DFT results

Within DFT-HSE06, Lu3S2 in R-3m is found to have a density of electronic states g(E) within roughly 0.2 eV on either side of the Fermi level of 0.509 states/eV per atom, a GH of 54.09 GPa, an isotropic Young's modulus in the Voigt–Reuss–Hill (VRH) scheme of 132.3 GPa, an elastic stiffness c11 of 151.6 GPa, an elastic stiffness c12 of 33.85 GPa and an elastic stiffness c13 of 52.42 GPa.

the Rh-Zn-In compound RhZn2In in I-4m2, No. 119 was studied in MACE-MPA-0 (machine-learned potential) (remark: without LO-TO splitting), where its top zone-centre optical mode equals 177 cm^-1.

Within HISS+SOC, the Hf-Ru-In compound Hf3RuIn2 in P4/mmm, No. 123 is found to have a density of electronic states g(E) within roughly 0.2 eV on either side of the Fermi level of 0.488 states/eV per atom.

Within DFT-PBEsol, the Ta-Nb-V-Al compound TaNb3V4Al4 in Pmm2, No. 25 (+1% (001) biaxial strain) (remark: without LO-TO splitting) is found to have a top zone-centre optical mode of 504 cm^-1.

the Ni-Sn compound Ni5Sn in Cmmm, No. 65 was studied in MACE-MPA-0 (machine-learned potential), where its volume equals 12 Å³/atom.

Be2Mg3Se5 in R3m was studied in TASK, where its calculated band gap equals 4.4 eV.

Within PET-MAD-S 1.6 (machine-learned potential), Hg2Ge2P3As in C2, No. 5 is found to have a K0 of 69 GPa.

Within DFT-HSE06, T′-lanthanum copper oxide in I4/mmm, No. 139 (+1% (110) biaxial strain) is found to have a density of electronic states g(E) within roughly 0.2 eV on either side of the Fermi level of 0.085 states/eV per atom, an energy difference ΔE with respect to the unstrained lattice of 2.598 meV/atom and an avg. in-plane stress (+ = tension) of 2.855 GPa.